{"formula": "WRu2Ga", "sg": "P4/mmm, tetragonal", "case": "(1 1 0) facet, slab thickness = 8.4 Å", "xc": "hybrid DFT (HSE06)", "work function [eV]": 4.86}
{"formula": "MgZn2Se2Te", "sg": "P3m1, trigonal", "case": "neutral zinc vacancy (site 2 of 4), 48-site supercell", "xc": "hybrid DFT (HSE06)", "calculated widest gap near the Fermi level [eV]": 1.585, "calculated gap between filled and empty levels [eV]": 0.000}